Computed values

crystal; space group; method; shear modulus (Hill average) [GPa]; Young's modulus (Hill average) [GPa]; elastic constant C11 [GPa]; elastic constant C12 [GPa]; elastic constant C13 [GPa]; elastic constant C33 [GPa]
Ni4CuIn5; P4/m; SevenNet-0 (machine-learned potential); 13.24; 38.33; 142.2; 103.8; 119.7; 131.8